Calculated properties

Crystal	Functional	Work of separation per unit area [J/m^2]	Closest atomic contact across the interface [Å]	ΔΦ (MoO2 relative to YSi2) [eV]
monoclinic molybdenum dioxide (010)/tetragonal yttrium disilicide (001) stack, fit 2	r2SCAN+rVV10	2.19	1.68	0.219